Simulation summary

| Crystal | System | Theory | Remark | log10 of the ratio of the uptake rate on H-terminated Si to that on SiO₂ at 150 °C |
|---|---|---|---|---|
| H/Si(100)-(2×1) (1 H per dimer atom) vs a-SiO₂ (OH density 4.1 nm⁻²) | initial uptake of tricarbonyl(trimethylenemethane)ruthenium after the inhibitor acetic acid (100 Pa; a layer with a one-molecule gap in each cell wherever it stays), precursor supplied at 10 Pa | transition-state theory on HSE06-D3(BJ)//r2SCAN+rVV10 (no better than guessing on published processes) | r2SCAN+rVV10 missed its lab check on sticking probabilities; first steps on ideal surfaces, not a film's selectivity; one patch of a glass that a learned potential made; the reference surface relaxed to a lower form; the slab has a lower form; this approach missed its lab check on selectivity; uptake on H-terminated Si is rough | -1.5 |